First-principles data

| Crystal | System | Method | Remark | E_B(Si 2p) − ⟨E_B⟩(Si 2p inside defect-free 4H-SiC) [eV] |
|---|---|---|---|---|
| nitrided SiO2 layer on the basal faces of 4H-SiC | Si atom (bonded to 1 H at 1.51 Å, 3 O at 1.66 to 1.76 Å and 1 N at 1.92 Å; bonded to the added H; 2.0 Å into the amorphous SiO2 from the interface at the Si face (0001) of 4H-SiC) at interstitial H (charge -1; 3.1 Å into the amorphous SiO2 from the interface at the Si face (0001) of 4H-SiC) in a stack | r²SCAN ΔSCF on HSE06 geometries | atoms' shifts narrowly missed their lab check; one small model of the interface; the frozen core made Si's shifts 12% too large in test molecules; includes this model's interface dipole | 0.48 |